a Ba6CaMg(1 0 0) slab in I4/mmm (film 12.7 angstroms in thickness) was studied in HSE06 (remark: doubtful: it includes the strain energy of another functional's geometry), where its surface energy equals 0.31 J/m^2.
Within r2SCAN, Au substituting for Ru (next to 4 Al, 1 Pt, 5 Ru and 4 Ti) in TiRu2Pt2Al3 in P4mm (1 in 8) is found to have an electronic density of states near the Fermi level (within about 0.4 eV) of 0.372 states/eV per atom.
Within r2SCAN, RuNi3Al4 in P4/mmm is found to have a cell length a of 2.956 Å and a c-axis lattice parameter of 11.16 Å.
BaMgAsH in P3m1 was studied in HSE06, where its calculated Eg equals 2.45 eV.
Within HSE06, La8Ge5Bi in I-4 is found to have an electronic density of states near the Fermi level (within about 0.4 eV) of 0.507 states/eV per atom.
Within SG4, a Ba2Ir3O8(1 1 0) slab in C2/m (film 16.7 angstroms in thickness) (remark: doubtful: it includes the strain energy of another functional's geometry) is found to have a surface energy of 0.77 J/m^2.
SrAu2P in I-4m2 was studied in LDA, where its electronic density of states near the Fermi level (within about 0.4 eV) equals 0.407 states/eV per atom.
Within PBEsol, V4GeSiN2 in P-6m2 is found to have a stiffness matrix element C33 of 343.3 GPa, a stiffness matrix element C44 of 144.1 GPa, a VRH Poisson's ratio of 0.297, a speed of sound (longitudinal, polycrystalline) of 7.526 km/s, a shear sound speed (polycrystalline) of 4.046 km/s and a Debye temperature ΘD from the average sound velocity of 602.3 K.
Re at the Ge position in GeS2 (germanium disulphide) in P42/nmc (site fraction 1/8) was studied in HSE06+D3(BJ) (remark: doubtful: a hybrid seldom loses a moment, so this one has probably kept a false state from its start), where its calculated largest gap near EF equals 0.820 eV, its calculated ε(lowest unoccupied) − ε(highest occupied) equals 0.000 eV, its total spin moment per cell equals 0.000 μ_B and its maximum atom-resolved spin moment equals 0.000 μ_B. In the lab, undoped GeS2 (amorphous) shows an optical gap of 3.07 eV.
Within PET-MAD-S 1.6 (machine-learned potential), Ra2Sn in Fm-3m is found to have a cell volume per atom of 52.0 A^3/atom.
Within r2SCAN, Li2TaO3 in C2/m is found to have a cell volume per atom of 9.5 A^3/atom.
RbPS3 in Immm was studied in HSE06, where its calculated largest gap near EF equals 2.928 eV and its calculated ε(lowest unoccupied) − ε(highest occupied) equals 2.928 eV.